## InGaZnO4 in a low-density amorphous state at 5.53 g/cm³, O atom (bonded to 2 In and 1 Ga; to 3 In and 1 Ga without the defect; 1.74 Å from the defect) at interstitial H (charge -1; as a hydroxyl; nearest metals Zn at 2.4 Å, In at 2.5 Å, In at 2.5 Å, In at 2.6 Å and Ga at 2.9 Å)
LAK on r2SCAN geometries results
remark: such values missed their lab check; a learned potential made the glass; it may ionize in a larger cell; metals trap two of the electrons, and in HSE06 such forms are almost never as stable as charge +1
¹⁷O quadrupole coupling C_Q (eQV_zz/h): 2.35 MHz